Relaxed structures from a DFT study of these cases:
- a 2-atom Ru cluster on α-cristobalite SiO2(101) with 2.4 OSiMe3 and 2.4 OH per nm²
- a single Ru adatom on α-cristobalite SiO2(101) with 2.4 OSiMe3 and 2.4 OH per nm²
- a 3-atom Ru cluster on α-cristobalite SiO2(101) with 2.4 OSiMe3 and 2.4 OH per nm²
- a 4-atom Ru cluster on α-cristobalite SiO2(101) with 2.4 OSiMe3 and 2.4 OH per nm²
- a 5-atom Ru cluster on α-cristobalite SiO2(101) with 2.4 OSiMe3 and 2.4 OH per nm²
- a 6-atom Ru cluster on α-cristobalite SiO2(101) with 2.4 OSiMe3 and 2.4 OH per nm²

They can include metastable forms and reference structures, such as a clean host or a free molecule. Learned potentials proposed many of the starting structures, and made any amorphous part.

A slab (C12H48O64Ru2Si36, net moment 4 μB), relaxed in r2SCAN+rVV10 with the first 40 atoms held:
162
Lattice="12.8567 0 0 -2.0524 12.6918 0 0 0 30.6" pbc="T T F"
H 7.08 2.814 2
H 3.353 5.987 2
H -0.375 9.16 2
H 8.755 12.333 2
H 1.73 0.184 2.474
H 10.859 3.357 2.474
H 7.132 6.53 2.474
H 3.405 9.703 2.474
O 5.86 1.102 3.332
O 2.133 4.275 3.332
O 11.262 7.448 3.332
O 7.535 10.621 3.332
Si 6.589 2.542 3.355
Si 2.862 5.715 3.355
Si -0.866 8.888 3.355
Si 8.264 12.061 3.355
Si 2.254 0.294 3.843
O 9.266 0.518 3.774
Si 11.383 3.467 3.843
O 5.539 3.691 3.774
Si 7.656 6.64 3.843
O 1.812 6.864 3.774
Si 3.929 9.813 3.843
O 10.942 10.037 3.774
O 0 2.816 3.898
O 9.129 5.989 3.898
O 5.402 9.162 3.898
O 1.675 12.335 3.898
Si 5.232 0.017 4.345
O 2.383 1.84 4.29
Si 1.505 3.19 4.345
O 11.512 5.013 4.29
Si 10.634 6.363 4.345
O 7.785 8.186 4.29
Si 6.907 9.536 4.345
O 4.058 11.358 4.29
O 7.806 2.577 4.414
O 4.078 5.75 4.414
O 0.351 8.923 4.414
O 9.48 12.096 4.414
Si 9.103 1.725 4.832
Si 5.376 4.891 4.849
Si 1.65 8.066 4.841
O 10.412 2.67 4.866
O 6.682 5.843 4.865
O 2.952 9.021 4.867
Si 10.777 11.236 4.856
O -0.772 12.188 4.866
O 5.288 0.646 5.829
O 1.55 3.801 5.845
O 10.673 6.994 5.832
O 6.915 10.152 5.849
O 8.86 1.137 6.305
O 5.172 4.291 6.334
O 1.443 7.463 6.321
O 10.582 10.657 6.354
O 9.453 5.139 7.206
O 5.739 8.297 7.246
O 1.967 11.526 7.227
Si 4.765 0.275 7.302
O 0.379 1.947 7.268
Si 1.052 3.415 7.331
Si 10.15 6.597 7.307
Si 6.414 9.763 7.342
O 11.019 0.589 7.708
Si 9.537 1.216 7.761
O 3.684 1.37 7.779
O 7.293 3.753 7.84
Si 5.805 4.38 7.821
O -0.048 4.487 7.831
O 3.554 6.928 7.848
Si 2.073 7.551 7.804
O 9.069 7.677 7.817
O -0.192 10.139 7.911
Si -1.7 10.727 7.865
O 5.336 10.841 7.887
Si 12.482 0.945 8.297
O 9.666 2.74 8.297
Si 8.808 4.11 8.281
O 5.912 5.91 8.327
O 11.383 6.609 8.348
Si 5.059 7.292 8.325
O 2.165 9.099 8.286
Si 1.336 10.476 8.272
O 5.977 0.274 8.359
O 2.273 3.471 8.388
O 7.65 9.791 8.382
O -1.606 12.251 8.406
O 8.606 0.362 8.744
Si 3.552 2.586 8.836
O 4.868 3.524 8.82
Si -0.187 5.758 8.822
O 1.122 6.705 8.786
O 10.23 9.836 8.835
Si 8.906 8.9 8.869
Si 5.227 12.135 8.853
O 12.419 1.582 9.785
O 8.918 4.718 9.781
O 5.158 7.978 9.773
O 1.517 11.075 9.804
H 12.039 2.459 9.893
H 8.411 5.51 9.988
H 1.316 11.999 9.998
O 3.344 1.946 10.299
O -0.365 5.239 10.338
O 8.686 8.305 10.341
H 4.388 8.13 10.379
O 5.082 11.798 10.417
H 7.545 2.267 10.519
H -0.225 8.264 10.687
H 6.53 6.176 10.959
H 10.912 7.92 10.96
H 5.938 1.789 11.055
H 6.17 9.753 11.158
H 7.914 12.041 11.173
H 9.875 1.097 11.324
C 6.992 1.8 11.338
Ru 2.357 9.49 11.295
H 3.691 4.834 11.42
C -0.949 7.837 11.392
H 0.847 3.37 11.496
Si 7.639 0.082 11.684
C 9.511 0.158 11.748
H 1.91 6.55 11.66
Si -0.453 6.091 11.763
C 7.129 6.392 11.845
Si 7.907 8.088 11.796
Si 3.117 2.453 11.873
H 5.116 3.906 11.871
H 7.852 5.588 12.004
H 0.779 1.702 12.052
C 4.056 4.049 12.09
C 6.666 9.429 12.069
H 7.105 2.446 12.214
C 1.298 2.653 12.184
H -0.908 8.454 12.292
H 10.27 5.063 12.415
C 1.255 6.201 12.542
Ru 2.992 7.805 12.506
H 7.153 10.288 12.532
H 3.416 0.127 12.679
H 6.437 6.366 12.693
H 9.882 0.088 12.774
H 5.881 9.084 12.751
C 11.267 5.115 12.858
H 1.664 5.261 12.908
C 3.765 1.117 12.989
H 4.852 1.091 13.02
H 11.637 4.092 12.955
H 3.976 4.427 13.114
H 3.881 11.644 13.082
H 1.123 2.995 13.208
H 9.864 7.403 13.212
C 9.137 8.212 13.19
H 9.678 9.161 13.161
C 4.865 12.087 13.257
H 1.151 6.919 13.374
H 5.495 11.309 13.684
H 11.181 5.54 13.86
H 6.811 0.185 14.005
H 3.408 1.277 14.01
H 8.578 8.182 14.131

A slab (C12H48O64Ru2Si36, net moment 4 μB), relaxed in r2SCAN+rVV10 with the first 40 atoms held:
162
Lattice="12.8567 0 0 -2.0524 12.6918 0 0 0 30.6" pbc="T T F"
H 7.08 2.814 2
H 3.353 5.987 2
H -0.375 9.16 2
H 8.755 12.333 2
H 1.73 0.184 2.474
H 10.859 3.357 2.474
H 7.132 6.53 2.474
H 3.405 9.703 2.474
O 5.86 1.102 3.332
O 2.133 4.275 3.332
O 11.262 7.448 3.332
O 7.535 10.621 3.332
Si 6.589 2.542 3.355
Si 2.862 5.715 3.355
Si -0.866 8.888 3.355
Si 8.264 12.061 3.355
Si 2.254 0.294 3.843
O 9.266 0.518 3.774
Si 11.383 3.467 3.843
O 5.539 3.691 3.774
Si 7.656 6.64 3.843
O 1.812 6.864 3.774
Si 3.929 9.813 3.843
O 10.942 10.037 3.774
O 0 2.816 3.898
O 9.129 5.989 3.898
O 5.402 9.162 3.898
O 1.675 12.335 3.898
Si 5.232 0.017 4.345
O 2.383 1.84 4.29
Si 1.505 3.19 4.345
O 11.512 5.013 4.29
Si 10.634 6.363 4.345
O 7.785 8.186 4.29
Si 6.907 9.536 4.345
O 4.058 11.358 4.29
O 7.806 2.577 4.414
O 4.078 5.75 4.414
O 0.351 8.923 4.414
O 9.48 12.096 4.414
Si 9.102 1.724 4.833
Si 5.377 4.892 4.847
Si 1.648 8.067 4.839
O 10.413 2.668 4.868
O 6.682 5.845 4.866
O 2.957 9.014 4.866
Si 10.781 11.234 4.853
O -0.778 12.198 4.868
O 5.261 0.637 5.836
O 1.526 3.803 5.849
O 10.673 7.003 5.829
O 6.937 10.153 5.846
O 8.871 1.13 6.309
O 5.185 4.297 6.334
O 1.426 7.461 6.314
O 10.617 10.628 6.343
O 9.62 5.06 7.211
O 5.837 8.238 7.238
O 2.105 11.425 7.248
Si 4.82 0.206 7.333
O 0.481 1.918 7.326
Si 10.236 6.553 7.316
Si 6.486 9.715 7.336
Si 1.133 3.404 7.363
O 11.081 0.594 7.645
O 7.379 3.772 7.734
O 3.624 6.888 7.67
Si 9.575 1.172 7.753
Si 5.869 4.336 7.798
Si 2.143 7.523 7.758
Si -1.613 10.634 7.836
O 3.73 1.256 7.893
O 9.107 7.551 7.892
O -0.098 10.091 7.867
O 5.385 10.737 7.93
O 0.026 4.415 7.969
Si 12.54 0.877 8.25
O 6.112 0.258 8.299
O 9.684 2.675 8.34
O 2.413 3.458 8.337
Si 8.876 4.074 8.263
O 11.515 6.619 8.296
Si 5.091 7.226 8.261
O 2.264 9.037 8.302
O 7.745 9.743 8.346
Si 1.423 10.427 8.334
O 5.934 5.852 8.372
O -1.581 12.168 8.395
O 8.722 0.24 8.736
O 5.003 3.412 8.787
O 1.259 6.642 8.773
O 10.325 9.719 8.789
Si 5.299 12.073 8.845
Si 3.642 2.539 8.871
Si -0.093 5.764 8.861
Si 8.972 8.836 8.877
O 12.479 1.378 9.818
O 8.926 4.693 9.759
O 5.033 7.84 9.761
O 1.559 11.058 9.807
H 8.442 5.504 9.939
H 4.638 8.708 9.888
H 12.196 2.264 10.067
H 0.782 11.4 10.313
O 3.393 2.082 10.385
O -0.316 5.402 10.413
O 8.716 8.325 10.37
O 5.125 11.7 10.395
H 7.632 2.127 10.567
H -0.061 8.537 10.578
H 5.947 1.754 10.94
H 11.087 8.203 10.918
H 3.845 5.079 11.065
Ru -1.495 12.333 11.13
H 9.846 0.363 11.267
C 6.966 1.706 11.326
H 6.786 6.065 11.305
C -0.756 8.106 11.303
H 6.387 9.896 11.283
H 0.925 3.645 11.426
H 5.25 4.153 11.59
H 2.179 6.892 11.581
Si 5.414 12.651 11.743
C 4.21 4.386 11.828
Si -0.227 6.375 11.767
Si 3.229 2.8 11.881
Si 8.035 8.122 11.873
H 8.344 5.62 12.043
C 7.526 6.34 12.063
H 5.623 8.558 12.136
C 6.52 9.178 12.091
C 7.24 12.67 12.128
H 0.947 2.036 12.195
H 7.032 2.356 12.203
C 1.41 3.032 12.187
H -0.701 8.705 12.234
C 1.518 6.548 12.381
Ru -0.578 10.908 12.416
H 7.657 11.695 12.379
H 10.495 5.523 12.673
H 4.197 4.911 12.786
H 1.93 5.628 12.789
H 3.336 11.868 12.79
H 9.492 0.649 12.969
C 11.525 5.578 13.029
H 7.025 6.231 13.03
H 9.671 9.612 12.973
H 6.593 9.737 13.026
H 3.403 0.685 13.113
C 4.383 11.91 13.099
H 4.951 1.548 13.178
C 3.87 1.67 13.203
H 1.224 3.479 13.166
H 11.862 4.557 13.224
H 1.54 7.305 13.171
H 10.13 7.922 13.214
C 9.283 8.604 13.164
H 4.704 10.891 13.319
H 11.531 6.119 13.977
H 4.44 12.49 14.023
H 8.802 8.611 14.146
H 3.599 2.074 14.183

A slab (C12H48O64Ru2Si36, net moment 2 μB), relaxed in r2SCAN+rVV10 with the first 40 atoms held:
162
Lattice="12.8567 0 0 -2.0524 12.6918 0 0 0 30.6" pbc="T T F"
H 7.08 2.814 2
H 3.353 5.987 2
H -0.375 9.16 2
H 8.755 12.333 2
H 1.73 0.184 2.474
H 10.859 3.357 2.474
H 7.132 6.53 2.474
H 3.405 9.703 2.474
O 5.86 1.102 3.332
O 2.133 4.275 3.332
O 11.262 7.448 3.332
O 7.535 10.621 3.332
Si 6.589 2.542 3.355
Si 2.862 5.715 3.355
Si -0.866 8.888 3.355
Si 8.264 12.061 3.355
Si 2.254 0.294 3.843
O 9.266 0.518 3.774
Si 11.383 3.467 3.843
O 5.539 3.691 3.774
Si 7.656 6.64 3.843
O 1.812 6.864 3.774
Si 3.929 9.813 3.843
O 10.942 10.037 3.774
O 0 2.816 3.898
O 9.129 5.989 3.898
O 5.402 9.162 3.898
O 1.675 12.335 3.898
Si 5.232 0.017 4.345
O 2.383 1.84 4.29
Si 1.505 3.19 4.345
O 11.512 5.013 4.29
Si 10.634 6.363 4.345
O 7.785 8.186 4.29
Si 6.907 9.536 4.345
O 4.058 11.358 4.29
O 7.806 2.577 4.414
O 4.078 5.75 4.414
O 0.351 8.923 4.414
O 9.48 12.096 4.414
Si 9.102 1.721 4.829
Si 1.654 8.067 4.84
Si 10.779 11.24 4.848
O 10.409 2.67 4.866
Si 5.375 4.889 4.852
O 6.679 5.844 4.864
O 2.952 9.025 4.864
O -0.774 12.193 4.865
O 5.253 0.642 5.841
O 1.576 3.82 5.828
O 6.918 10.15 5.846
O 10.667 6.962 5.853
O 8.854 1.1 6.288
O 5.17 4.288 6.337
O 1.48 7.459 6.32
O 10.576 10.661 6.339
Si 4.664 0.369 7.32
O 0.201 2.118 7.255
Si 0.958 3.545 7.287
O 9.236 5.288 7.272
Si 10.05 6.682 7.321
O 5.558 8.444 7.295
Si 6.331 9.865 7.326
O 1.825 11.649 7.284
O -0.071 4.736 7.637
O 3.645 1.548 7.745
O 9.062 7.89 7.725
O 10.941 0.597 7.806
Si 9.487 1.291 7.754
Si 5.732 4.45 7.847
Si 2.02 7.659 7.828
Si -1.724 10.838 7.847
O 5.318 11.045 7.764
O 7.19 3.768 7.979
O 3.471 6.985 8.036
O -0.261 10.172 7.983
O 9.65 2.85 8.129
O 5.883 6.009 8.234
O 2.165 9.22 8.204
Si 12.42 1.044 8.283
Si 8.719 4.16 8.315
Si 1.265 10.552 8.334
O -1.585 12.393 8.27
O 5.848 0.348 8.423
O 2.111 3.554 8.421
Si 5.007 7.361 8.37
O 7.517 9.852 8.426
O 11.203 6.623 8.46
O 8.479 0.571 8.778
Si 3.434 2.716 8.845
Si -0.26 5.866 8.78
O 0.945 6.939 8.786
Si 8.863 9.053 8.83
O 10.119 10.07 8.839
Si 5.159 12.261 8.82
O 4.71 3.708 8.857
O 12.276 1.645 9.771
O 8.782 4.68 9.849
O 5.091 7.951 9.879
O 1.31 11.121 9.857
H -0.061 2.363 10.161
O -0.337 5.173 10.233
H 5.969 8.132 10.23
O 3.195 2.119 10.311
H 9.647 4.771 10.261
O 8.661 8.446 10.308
H 2.171 11.167 10.283
H 2.77 5.501 10.376
O 5.057 11.768 10.351
H 8.189 12.63 10.699
H 7.929 10.905 10.978
H -0.726 12.574 11.102
H 8.223 1.945 11.192
H 2.063 6.904 11.173
H -1.28 9.253 11.209
H 5.026 0.206 11.331
C 2.251 5.833 11.278
H 10.693 6.275 11.406
C 7.764 11.901 11.392
H 11.019 2.641 11.54
Si 0.651 4.899 11.558
H 10.487 10.54 11.722
Si 5.952 12.227 11.689
Si 2.97 1.511 11.812
Si 9.356 8.335 11.814
H 0.344 1.014 11.939
C 10.793 9.512 11.926
C 1.357 0.555 11.966
C 7.796 1.361 12.011
H 6.757 1.667 12.133
H 2.908 5.686 12.136
H 9.104 5.886 12.115
C 9.935 6.595 12.124
C 4.324 0.272 12.164
H 1.856 11.971 12.347
H 8.323 11.975 12.329
C 11.415 2.825 12.542
Ru 0.635 2.905 12.68
H 3.964 3.505 12.768
H 5.337 10.121 12.818
H 8.337 1.641 12.92
H 10.884 3.765 12.863
H 7.162 8.078 12.92
H 11.232 9.479 12.928
H -0.639 12.629 12.867
H 4.893 0.557 13.051
C 3.153 2.855 13.112
H 10.396 6.556 13.12
C 8.042 8.709 13.078
H 7.719 9.748 13.065
C 5.3 11.18 13.083
H 11.04 2.04 13.213
H 4.262 11.424 13.31
H 2.343 3.576 13.395
Ru -0.319 4.801 13.617
H 5.885 11.317 13.996
H 3.463 2.391 14.051
H 8.42 8.489 14.081
H 0.893 7.07 14.177
H 1.982 5.746 14.617
C 0.935 6.057 14.598
H 0.574 6.09 15.64

A slab (C12H48O64Ru2Si36, net moment 4 μB), relaxed in r2SCAN+rVV10 with the first 40 atoms held:
162
Lattice="12.8567 0 0 -2.0524 12.6918 0 0 0 30.6" pbc="T T F"
H 7.08 2.814 2
H 3.353 5.987 2
H -0.375 9.16 2
H 8.755 12.333 2
H 1.73 0.184 2.474
H 10.859 3.357 2.474
H 7.132 6.53 2.474
H 3.405 9.703 2.474
O 5.86 1.102 3.332
O 2.133 4.275 3.332
O 11.262 7.448 3.332
O 7.535 10.621 3.332
Si 6.589 2.542 3.355
Si 2.862 5.715 3.355
Si -0.866 8.888 3.355
Si 8.264 12.061 3.355
Si 2.254 0.294 3.843
O 9.266 0.518 3.774
Si 11.383 3.467 3.843
O 5.539 3.691 3.774
Si 7.656 6.64 3.843
O 1.812 6.864 3.774
Si 3.929 9.813 3.843
O 10.942 10.037 3.774
O 0 2.816 3.898
O 9.129 5.989 3.898
O 5.402 9.162 3.898
O 1.675 12.335 3.898
Si 5.232 0.017 4.345
O 2.383 1.84 4.29
Si 1.505 3.19 4.345
O 11.512 5.013 4.29
Si 10.634 6.363 4.345
O 7.785 8.186 4.29
Si 6.907 9.536 4.345
O 4.058 11.358 4.29
O 7.806 2.577 4.414
O 4.078 5.75 4.414
O 0.351 8.923 4.414
O 9.48 12.096 4.414
Si 9.106 1.723 4.838
Si 5.377 4.893 4.845
Si 1.649 8.068 4.84
Si 10.779 11.234 4.85
O 10.412 2.672 4.865
O 6.682 5.846 4.865
O 2.956 9.018 4.867
O -0.775 12.192 4.867
O 5.244 0.63 5.841
O 1.534 3.811 5.844
O 10.672 7 5.83
O 6.923 10.163 5.84
O 8.913 1.122 6.317
O 5.177 4.296 6.328
O 1.437 7.479 6.324
O 10.595 10.618 6.333
O 9.622 5.072 7.236
O 5.881 8.226 7.248
Si 4.82 0.191 7.337
O 0.489 1.904 7.283
Si 10.259 6.556 7.327
Si 6.502 9.716 7.335
O 2.103 11.406 7.258
Si 1.137 3.386 7.351
O 11.107 0.594 7.727
O 7.384 3.769 7.704
O 3.649 6.916 7.665
Si 9.597 1.169 7.775
Si 5.873 4.322 7.786
Si 2.153 7.5 7.77
O -0.105 10.045 7.8
Si -1.609 10.634 7.812
O 3.72 1.214 7.927
O 9.156 7.575 7.918
O 0.026 4.378 7.973
O 5.387 10.711 7.954
O 6.118 0.239 8.287
Si 12.59 0.883 8.273
O 2.421 3.434 8.323
Si 8.869 4.075 8.269
O 11.555 6.602 8.283
Si 5.119 7.222 8.267
O 7.776 9.772 8.315
Si 1.397 10.388 8.295
O -1.498 12.177 8.329
O 9.674 2.677 8.353
O 5.93 5.831 8.378
O 2.23 9.007 8.371
O 8.727 0.225 8.732
O 5.017 3.375 8.762
O 1.296 6.575 8.762
O 10.335 9.771 8.813
Si 5.306 12.063 8.85
Si 3.647 2.525 8.873
Si -0.076 5.726 8.868
Si 8.989 8.869 8.883
O 1.421 11.157 9.739
O -0.197 1.367 9.829
O 8.875 4.689 9.767
O 5.063 7.832 9.768
H 8.393 5.504 9.935
H 4.751 8.733 9.892
H 12.433 2.263 10.099
H -0.206 8.387 10.303
O 3.403 2.094 10.403
H 7.668 2.1 10.437
O -0.293 5.363 10.417
O 8.678 8.376 10.367
O 5.109 11.713 10.402
H 1.327 10.713 10.615
Ru -0.38 12.341 10.67
H 3.645 5.173 10.768
H 10.997 8.059 10.801
H 5.978 1.836 10.877
C -0.827 8.057 11.143
C 7.004 1.755 11.235
H 9.854 0.282 11.32
H 5.15 4.397 11.273
H 6.84 6.12 11.427
H 6.375 9.952 11.354
H 0.898 3.637 11.465
C 4.112 4.583 11.561
H 2.153 6.962 11.599
Si 7.436 0.01 11.733
Si -0.253 6.399 11.74
Si 3.261 2.947 11.845
Si 8.063 8.203 11.903
H -0.734 8.829 11.914
H 7.132 2.45 12.07
H 8.449 5.713 12.07
C 7.615 6.412 12.143
H 5.631 8.547 12.115
C 6.506 9.198 12.129
C 1.444 3.066 12.217
C 7.194 12.684 12.181
H 1.038 2.049 12.269
C 1.474 6.628 12.387
H 4.123 5.197 12.464
H 7.557 11.72 12.537
Ru -0.233 11.55 12.648
H 10.488 5.52 12.669
H 1.894 5.733 12.842
H 3.244 12.043 12.757
H 9.735 9.762 12.854
H 9.433 0.726 12.97
C 11.516 5.609 13.022
H 7.177 6.29 13.138
H 1.447 7.413 13.149
C 9.346 8.774 13.12
H 6.527 9.712 13.092
C 4.291 12.027 13.072
H 5.153 1.974 13.151
H 1.272 3.533 13.19
H 11.876 4.603 13.249
H 10.196 8.096 13.183
C 4.073 2.054 13.251
H 4.554 10.991 13.294
H 3.654 1.048 13.359
H 11.509 6.179 13.953
H 4.37 12.602 13.997
H 8.9 8.844 14.115
H 3.859 2.605 14.172

A slab (C12H48O64Ru2Si36, net moment 4 μB), relaxed in PBEsol with the first 40 atoms held:
162
Lattice="12.8567 0 0 -2.0524 12.6918 0 0 0 30.6" pbc="T T F"
H 7.08 2.814 2
H 3.353 5.987 2
H -0.375 9.16 2
H 8.755 12.333 2
H 1.73 0.184 2.474
H 10.859 3.357 2.474
H 7.132 6.53 2.474
H 3.405 9.703 2.474
O 5.86 1.102 3.332
O 2.133 4.275 3.332
O 11.262 7.448 3.332
O 7.535 10.621 3.332
Si 6.589 2.542 3.355
Si 2.862 5.715 3.355
Si -0.866 8.888 3.355
Si 8.264 12.061 3.355
Si 2.254 0.294 3.843
O 9.266 0.518 3.774
Si 11.383 3.467 3.843
O 5.539 3.691 3.774
Si 7.656 6.64 3.843
O 1.812 6.864 3.774
Si 3.929 9.813 3.843
O 10.942 10.037 3.774
O 0 2.816 3.898
O 9.129 5.989 3.898
O 5.402 9.162 3.898
O 1.675 12.335 3.898
Si 5.232 0.017 4.345
O 2.383 1.84 4.29
Si 1.505 3.19 4.345
O 11.512 5.013 4.29
Si 10.634 6.363 4.345
O 7.785 8.186 4.29
Si 6.907 9.536 4.345
O 4.058 11.358 4.29
O 7.806 2.577 4.414
O 4.078 5.75 4.414
O 0.351 8.923 4.414
O 9.48 12.096 4.414
Si 9.104 1.722 4.842
O 10.417 2.671 4.883
Si 5.379 4.889 4.861
O 6.687 5.845 4.882
Si 1.652 8.065 4.852
O 2.959 9.022 4.884
Si 10.781 11.236 4.868
O -0.766 12.191 4.882
O 5.303 0.638 5.843
O 10.663 6.99 5.847
O 1.547 3.803 5.855
O 6.919 10.146 5.86
O 8.849 1.119 6.316
O 1.439 7.471 6.344
O 5.176 4.29 6.355
O 10.593 10.662 6.377
Si 4.801 0.277 7.335
O 0.39 1.942 7.292
O 9.452 5.149 7.258
Si 10.159 6.607 7.343
O 5.758 8.304 7.309
O 2.009 11.518 7.277
Si 1.063 3.415 7.354
Si 6.437 9.775 7.372
O 11.036 0.555 7.69
Si 9.559 1.211 7.764
O 3.705 1.369 7.806
Si 5.816 4.377 7.847
O 3.571 6.914 7.848
Si 2.087 7.548 7.827
O 7.304 3.732 7.867
O -0.044 4.48 7.878
O 9.082 7.689 7.878
O -0.166 10.142 7.936
Si -1.678 10.738 7.893
O 5.363 10.867 7.915
Si 12.481 0.942 8.322
O 9.723 2.743 8.275
Si 8.822 4.092 8.32
O 2.195 9.091 8.344
Si 1.361 10.474 8.323
O 6.009 0.298 8.408
O 2.291 3.477 8.413
O 5.935 5.907 8.367
O 11.408 6.627 8.377
Si 5.065 7.288 8.375
O 7.683 9.827 8.407
O -1.579 12.26 8.453
O 8.642 0.392 8.801
O 1.151 6.698 8.83
Si 3.566 2.584 8.875
O 4.885 3.529 8.869
Si -0.172 5.76 8.869
Si 8.927 8.925 8.925
O 10.267 9.848 8.885
Si 5.265 12.152 8.906
O 12.366 1.579 9.816
O 5.127 7.949 9.843
H 12.003 2.478 9.888
O 8.939 4.627 9.85
O 1.531 11.058 9.871
H 1.385 12.006 10.06
H 8.289 5.277 10.174
O 3.347 1.935 10.338
O -0.353 5.254 10.398
O 8.699 8.391 10.425
H 4.346 8.022 10.471
O 5.125 11.785 10.47
H 7.711 2.255 10.827
H 6.681 6.104 10.872
H -0.127 8.339 10.921
H 10.974 7.942 11.027
H 10.004 0.634 11.224
H 6.058 1.779 11.278
Ru 2.301 9.469 11.329
H 6.156 9.757 11.263
C -0.912 7.849 11.534
C 7.113 1.734 11.591
H 0.915 3.437 11.6
H 1.988 6.547 11.597
Si -0.382 6.102 11.842
C 7.228 6.312 11.808
H 7.915 11.647 11.811
Si 5.627 12.661 11.821
H 3.867 4.629 11.862
Si 7.896 8.058 11.853
H 0.661 1.725 11.99
Si 3.077 2.266 11.958
H 7.999 5.547 11.998
C 7.49 12.651 11.962
C 1.271 2.608 12.232
C 6.523 9.263 12.172
H 5.19 3.537 12.324
H 7.217 2.295 12.535
C 4.116 3.734 12.458
H 10.396 4.968 12.521
C 1.367 6.222 12.54
Ru 2.98 7.802 12.498
H -0.957 8.409 12.482
H 6.479 6.206 12.613
H 5.651 8.73 12.607
H 0.823 12.572 12.608
H 4.582 0.399 12.662
C 3.548 0.715 12.872
H 1.792 5.283 12.926
H 6.84 10.029 12.896
H 9.838 0.304 12.968
C 11.39 5.107 12.979
H 4.041 11.145 12.984
H 11.824 4.108 13.146
H 1.098 2.874 13.288
H 9.868 7.4 13.264
C 9.104 8.189 13.271
H 9.611 9.167 13.281
C 4.802 11.884 13.31
H 1.283 6.982 13.37
H 3.946 3.981 13.52
H 5.525 11.346 13.942
H 4.308 12.642 13.939
H 3.462 0.865 13.961
H 11.262 5.596 13.957
H 8.533 8.099 14.212

A slab (C12H48O64Ru2Si36, net moment 4 μB), relaxed in rev-vdW-DF2 with the first 40 atoms held:
162
Lattice="12.8567 0 0 -2.0524 12.6918 0 0 0 30.6" pbc="T T F"
H 7.08 2.814 2
H 3.353 5.987 2
H -0.375 9.16 2
H 8.755 12.333 2
H 1.73 0.184 2.474
H 10.859 3.357 2.474
H 7.132 6.53 2.474
H 3.405 9.703 2.474
O 5.86 1.102 3.332
O 2.133 4.275 3.332
O 11.262 7.448 3.332
O 7.535 10.621 3.332
Si 6.589 2.542 3.355
Si 2.862 5.715 3.355
Si -0.866 8.888 3.355
Si 8.264 12.061 3.355
Si 2.254 0.294 3.843
O 9.266 0.518 3.774
Si 11.383 3.467 3.843
O 5.539 3.691 3.774
Si 7.656 6.64 3.843
O 1.812 6.864 3.774
Si 3.929 9.813 3.843
O 10.942 10.037 3.774
O 0 2.816 3.898
O 9.129 5.989 3.898
O 5.402 9.162 3.898
O 1.675 12.335 3.898
Si 5.232 0.017 4.345
O 2.383 1.84 4.29
Si 1.505 3.19 4.345
O 11.512 5.013 4.29
Si 10.634 6.363 4.345
O 7.785 8.186 4.29
Si 6.907 9.536 4.345
O 4.058 11.358 4.29
O 7.806 2.577 4.414
O 4.078 5.75 4.414
O 0.351 8.923 4.414
O 9.48 12.096 4.414
Si 9.104 1.721 4.848
O 10.42 2.671 4.893
Si 5.377 4.886 4.868
O 6.689 5.844 4.892
Si 1.651 8.063 4.86
O 2.962 9.021 4.894
Si 10.778 11.232 4.875
O -0.764 12.188 4.892
O 5.3 0.649 5.841
O 10.674 7.004 5.843
O 1.558 3.81 5.855
O 6.908 10.151 5.866
O 8.845 1.116 6.323
O 1.425 7.459 6.349
O 5.16 4.274 6.359
O 10.571 10.645 6.381
O 9.423 5.146 7.212
O 1.981 11.509 7.246
Si 4.764 0.278 7.321
O 0.376 1.934 7.268
Si 1.042 3.416 7.344
Si 10.133 6.609 7.323
O 5.726 8.3 7.301
Si 6.403 9.778 7.374
O 11.025 0.541 7.716
Si 9.546 1.204 7.78
O 3.654 1.372 7.774
O -0.08 4.486 7.835
Si 2.067 7.535 7.84
O 9.04 7.694 7.83
O 7.292 3.706 7.87
Si 5.803 4.358 7.854
O 3.549 6.884 7.87
O -0.183 10.101 7.929
Si -1.693 10.713 7.899
O 5.314 10.863 7.92
Si 12.486 0.932 8.318
O 9.715 2.742 8.298
Si 8.814 4.097 8.301
O 2.191 9.085 8.347
Si 1.345 10.467 8.313
O 5.963 0.308 8.41
O 2.251 3.481 8.432
O 5.936 5.897 8.364
O 11.36 6.619 8.389
Si 5.051 7.272 8.375
O 7.639 9.823 8.432
O -1.571 12.245 8.445
O 8.611 0.384 8.8
O 1.112 6.693 8.838
Si 3.531 2.57 8.87
O 4.858 3.513 8.873
Si -0.21 5.745 8.857
Si 8.892 8.906 8.916
O 10.234 9.836 8.895
Si 5.219 12.156 8.91
O 12.401 1.587 9.809
O 8.93 4.697 9.816
O 5.121 7.939 9.846
O 1.499 11.096 9.848
H 12.011 2.474 9.897
H 8.395 5.479 10.036
H 1.295 12.038 10.011
O 3.316 1.889 10.326
O -0.391 5.195 10.375
O 8.667 8.289 10.389
H 4.34 8.05 10.453
O 5.082 11.82 10.485
H 7.681 2.334 10.684
H -0.256 8.239 10.748
H 10.867 7.87 10.98
H 6.035 1.85 11.133
H 6.528 6.127 11.075
H 6.153 9.744 11.186
H 9.974 1.013 11.347
H 7.956 11.938 11.283
C -0.996 7.799 11.438
Ru 2.257 9.539 11.442
C 7.084 1.836 11.462
H 0.819 3.33 11.569
H 3.695 4.747 11.56
H 1.895 6.47 11.722
Si 7.691 0.086 11.766
C 9.575 0.103 11.818
Si -0.496 6.049 11.817
Si 3.079 2.351 11.93
C 7.165 6.353 11.943
Si 7.893 8.079 11.867
H 5.112 3.789 12.027
H 0.71 1.638 12.089
H 7.92 5.561 12.065
C 6.608 9.392 12.119
C 1.255 2.58 12.243
C 4.04 3.933 12.219
H -0.982 8.417 12.348
H 7.168 2.443 12.378
H 10.214 4.992 12.434
C 1.22 6.169 12.604
Ru 2.912 7.85 12.594
H 7.066 10.244 12.638
H 1.226 12.672 12.665
H 6.509 6.305 12.828
H 5.787 9.014 12.752
H 9.943 0.073 12.856
C 11.209 5.058 12.901
C 3.693 0.948 12.994
H 4.786 0.865 12.987
H 11.59 4.032 13.02
H 1.619 5.245 13.039
H 9.661 9.225 13.206
H 3.947 11.58 13.15
H 1.093 2.905 13.284
H 3.928 4.278 13.261
H 9.854 7.458 13.339
C 9.12 8.269 13.27
C 4.907 12.085 13.346
H 1.126 6.944 13.403
H 5.569 11.345 13.816
H 11.1 5.5 13.902
H 3.375 1.098 14.038
H 6.788 0.2 14.076
H 8.541 8.279 14.21
